DFT results

When Hf2N2IBr (P2_1/m) is calculated with r2SCAN, the shear modulus is 22 GPa and the Young modulus is 54 GPa. When a (401)-oriented SrCuGa surface (P2_13) is calculated with r2SCAN, the surface energy is 0.91 J m⁻². When BiI3 (Cmcm) is calculated with r2SCAN+rVV10, the E_f is -0.44 eV atom⁻¹. In the lab, BiI3 (R-3) shows a formation enthalpy of -150.6 kJ/mol (298 K). When BaW24Al4Ge2B24 (P-42m) is calculated with r2SCAN, the D_calc is 13.06 g/cm3, the formation energy ΔE_cp relative to the most competing phases is 21 meV per atom, the E_coh is 6.98 eV atom⁻¹ and the density of states at the Fermi level is 0.27 per eV per atom. When a (120)-oriented WMoCo2B2 surface (Pmn2_1) is calculated with r2SCAN, the ΔE_ads of undissociated N2 at the r²SCAN level is -0.83 eV. When TcTeS (F-43m) is calculated with r2SCAN+rVV10, the D_calc is 6.69 g/cm3, the E_coh is 4.65 eV atom⁻¹ and the density of states at the Fermi level is 0.026 per eV per atom. We ran r2SCAN+rVV10 on a (110)-oriented CuMg2AlSe4 surface (Pmn2_1) (atoms: as cut, against: water) and found that its semilocal ionisation potential IP = E_vac − E_V is 4.79 eV and its electron affinity (semilocal DFT) is 2.76 eV. We ran r2SCAN+rVV10 on the (0001) surface of Li2BiTaO6 (R-3) and found that its semilocal ionisation potential IP = E_vac − E_V is 7.17 eV and its electron affinity (semilocal DFT) is 4.76 eV. When HgTiNbAsS2 (R3m) is calculated with r2SCAN+rVV10, the D_calc is 6.58 g/cm3, the formation energy ΔE_cp relative to the most competing phases is 108 meV per atom, the E_coh is 4.59 eV atom⁻¹ and the density of states at the Fermi level is 0.43 per eV per atom. We ran r2SCAN+rVV10 on TlAl3(BO3)4 (C2/c) and found that its electron effective mass m* is 0.77 m0. When Cu2MgSnSe4 (I-42m) is calculated with the study of doping limits (r2SCAN+rVV10, against HSE06's band edges), the VBM-referenced Fermi energy at the hole-doping limit is 0.12 eV and the depth of the n-type pinning level below the bottom of the conduction band is 0.36 eV. We ran r2SCAN on Fe2CoNiAs8 (P-1) and found that its total magnetic moment per atom is 0.02 μB per atom. We ran r2SCAN on CaMgS2 (R-3m) and found that its hydrogenic donor ionization energy E_D is 57.0 meV, its donor Bohr radius is 9.8 Å and its total (electronic + ionic) dielectric constant ε_0 for screening of a point charge is 12.7. When LiCu3Ti2O6 (C2/m) is calculated with r2SCAN, the E_f is -2.16 eV atom⁻¹. We ran r2SCAN on La23TcO25(O2)11F (Pm) and found that its D_calc is 6.07 g/cm3, its formation energy ΔE_cp relative to the most competing phases is 75 meV per atom and its E_coh is 6.28 eV atom⁻¹. We ran r2SCAN on K2AgSb (Cmcm) and found that its total magnetic moment per atom is 0.00 μB per atom. When a neutral Vac_{Cd} center in chalcopyrite CdSiAs2 is calculated with r2SCAN with the RPA's correction, the RPA-corrected E_f(V_X) for the least electronegative element X is 2.42 eV. When BiAlS3 (Cm) is calculated with HSE06, the theoretical E_g (direct) is 3.02 eV and the bandgap calculated with spin–orbit coupling (SOC) is 2.06 eV. We ran r2SCAN on a (112)-oriented LiPa3O8 surface (I4/mmm) and found that its surface energy is 0.77 J m⁻². When a (210)-oriented Sr2ZrSiO6 surface (Fm-3m) is calculated with r2SCAN, the surface energy is 1.33 J m⁻². We ran r2SCAN on Zn8Ge3SiO16 (P2) and found that its bulk modulus B_0 is 191 GPa. When the (010) surface of BaSrC3 (P21/m) is calculated with r2SCAN+rVV10, the surface energy is 0.60 J m⁻². We ran r2SCAN on Mn4Rh6O19 (P-1) and found that its D_calc is 6.56 g/cm3, its formation energy ΔE_cp relative to the most competing phases is 35 meV per atom, its E_coh is 4.78 eV atom⁻¹ and its density of states at the Fermi level is 0.19 per eV per atom. When Mo2GaB2 (Pmmn) is calculated with revTPSS, the D_calc is 8.57 g/cm3 and the density of states at the Fermi level is 0.24 per eV per atom.